Simulation summary

Q: What does DFT (LDA) give for AgLiCu2Te2 [P-3m1]?
A: The near-Fermi-level density of states (DOS, window half-width ≈ 0.2 eV) is 0.113 states/eV per atom.

Task: estimate the DFT-PBEsol result for Cu3 Te2 [P4mm].
Answer: near-Fermi-level density of states (DOS, window half-width ≈ 0.2 eV) 0.383 states/eV per atom

Q: What does DFT-PBE give for C3 Nb2 Ta1 [Immm] (+0.5% biaxial strain in the (001) plane)?
A: The near-Fermi-level density of states (DOS, window half-width ≈ 0.2 eV) is 0.344 states/eV per atom, the ΔE vs. the undeformed cell is 1.112 meV/atom and the ⟨σ∥⟩ (tension positive) is 3.203 GPa.

Q: What does DFT-PBEsol give for TiTa [Cmmm]?
A: The near-Fermi-level density of states (DOS, window half-width ≈ 0.2 eV) is 1.713 states/eV per atom, the average band velocity magnitude at EF is 3.659 10⁵ m/s and the total energy with respect to the P-6m2 structure is -96.43 meV/atom.